Computed values

SbInF6 (No. 148); EV93; relative permittivity ε_r (electronic contribution, averaged over directions) 2.687; zero-frequency electronic refractive index (directional average) 1.639; double refraction (n_e − n_o) 0.036
ordered Sr0.25Ca0.75Ge (No. 8); HSE06; average volume per atom 25.9 Å^3/atom
WRu3 (No. 123); r2SCAN+SOC; average volume per atom 14.2 Å^3/atom
PbWF6 (Fm-3m); LDA (remark: without LO-TO splitting); highest-frequency Γ mode without LO–TO splitting 635 cm-1
O1-nickel dioxide, [1-100], [0001] shear strain component = +1.2%; MACE-MPA-0+D3(BJ) (machine-learned potential) (remark: doubtful: it relaxed to a cell whose proportions differ from the given one's by over 8%); energy relative to the unstrained structure 0.276 meV/atom; shear component of the stress tensor 0.633 GPa
RbMgTlF4 (No. 107), same cell size and shape as KMgTlF4; r²SCAN; lowest zone-center optical phonon frequency (negative if imaginary) 60.85 cm-1; relative permittivity ε_r (electronic contribution, averaged over directions) 2.697; zero-frequency electronic refractive index (directional average) 1.642; double refraction (n_e − n_o) -0.052
B5N3As2 (Imm2); r²SCAN (remark: without LO-TO splitting); highest-frequency Γ mode without LO–TO splitting 1053 cm-1
In2Ga2S3Se (No. 156); LDA; formation enthalpy -0.62 eV atom⁻¹